At the DFT-HSE06 level, Ca$_{4}$SnSBr$_{2}$ [No. 66] shows a computed bandgap of 0.69 eV.
According to r2SCAN+rVV10, Ac$_{3}$Cu$_{3}$Sb$_{4}$ [No. 220] has a computed bandgap of 0.50 eV.
According to DFT-r2SCAN, CaMg2SbAs [P3m1] has a computed bandgap of 1.38 eV.
According to DFT-r2SCAN, Sr$_{4}$NiGe$_{3}$O$_{12}$ [No. 12] (spin-paired calculation) has a computed bandgap of 1.98 eV.
According to DFT-HSE06, MgZn$_{2}$P$_{2}$ [No. 164] has a computed bandgap of 1.26 eV.
According to DFT-HSE06, rubidium disulfide (Rb$_{2}$S$_{2}$) [No. 71] has a computed bandgap of 2.76 eV.
According to DFT-r2SCAN, Sr8Fe2Sb2O7 [R-3m] has a computed bandgap of 0.00 eV.
According to r2SCAN+rVV10, CsNa2Cu2Cl7 [P2/c] has a computed bandgap of 0.64 eV.
At the r2SCAN+rVV10 level, NaFeSe$_{2}$ [No. 122] shows a computed bandgap of 1.02 eV.
At the r2SCAN+U level, V2OF2 [P-3m1] shows a computed bandgap of 2.86 eV.
At the DFT-HSE06 level, Mg$_{4}$P$_{2}$Te [No. 119] shows a computed bandgap of 2.52 eV.
At the DFT-HSE06 level, Ho2(BF4)3F3 [C2] (remark: 4f levels left out) shows a computed bandgap of 9.79 eV.
According to DD-RSH-CAM with spin-orbit coupling, TlInBr$_{2}$ [No. 59] has a computed bandgap of 2.36 eV.
According to DFT-HSE06, Si$_{4}$BC$_{4}$S [No. 164] has a computed bandgap of 1.77 eV.
According to DFT-PBE, NaUN$_{2}$ [No. 166] has a computed bandgap of 0.00 eV.
According to r2SCAN+rVV10, LiF·3H2O [P6322] has a computed bandgap of 5.65 eV.
According to DFT-r2SCAN, LiLuGe [No. 189] has a computed bandgap of 0.00 eV.
At the DFT-r2SCAN level, YIrSbO [No. 129] shows a computed bandgap of 0.00 eV.
At the DFT-r2SCAN level, VAl [No. 65] (spin-paired calculation) shows a computed bandgap of 0.00 eV.
At the r2SCANh level, sodium ferrate (Na$_{2}$FeO$_{4}$) [No. 63] shows a computed bandgap of 2.77 eV.
At the r2SCAN+rVV10 level, ordered K$_{1.25}$Na$_{0.75}$PtAs$_{2}$ [No. 38] shows a computed bandgap of 0.00 eV.
At the r2SCAN+U level, NiMn$_{2}$(BO$_{3}$)$_{2}$ [No. 34] shows a computed bandgap of 2.86 eV.
At the r2SCAN+rVV10 level, La$_{3}$I$_{5}$ [No. 12] shows a computed bandgap of 0.00 eV.
According to DFT-HSE06, Zn$_{7}$(ClO$_{4}$)(NO$_{3}$)$_{13}$ [No. 143] has a computed bandgap of 4.35 eV.